Simulation summary

rVV10 run on monoclinic ScOI (C2/m), two-dimensional structure, 2L finished: cleavage energy = 0.30 J/m2
AM05 run on L12 Ni3Fe, Bi-on-Ni substitution (Bi_Ni), substituted fraction x = 1/24 finished: density of states within about 0.4 eV of the Fermi level = 0.986 states/eV per atom, spin polarisation near the Fermi level = -62.34 %, largest spin moment on one atom = 2.868 μB
HSE06 run on orthorhombic MgSnPAs (I212121), In-on-Sn substitution (In_Sn), substituted fraction x = 1/8 (remark: doubtful: it includes the strain energy of another functional's geometry) finished: substitution energy = 0.81 eV
r2SCAN run on tetragonal Ca2Cu4Ga3Si (P-4m2) finished: energy of formation = -0.33 eV/atom